DFT results

PBEsol gives Cs5H4F (#12) a formation energy of -0.69 eV/atom. PET-OMat-S (machine-learned potential) gives AuCuZn4 (C2/m) a formation energy of -0.11 eV/atom. PBEsol predicts that Ga2B2P3Sb (R3m) has a formation energy of -0.09 eV/atom. PBEsol gives Au4CuIn (#12) (on the lattice of Au4AgIn) an electron-phonon coupling constant λ of 0.576 and an electrons' mean free path at 300 K of 8.141 nm.